Q: What does hybrid DFT (HSE06) give for Cs2UI4Br2 (space group I4/mmm) (remark: doubtful: it includes the strain energy of another functional's geometry)?
A: The formation energy referenced to the Fm$\bar{3}$m phases of Cs$_{2}$UBr$_{6}$ and Cs$_{2}$UI$_{6}$ is -115.8 meV atom⁻¹.